Simulation summary

We ran r²SCAN+SOC on the (110) surface of Ba3Ca in P4/mmm (6.8 Å film) and found that its average DOS within approximately ±0.2 eV of the Fermi level is 1.474 states/eV per atom.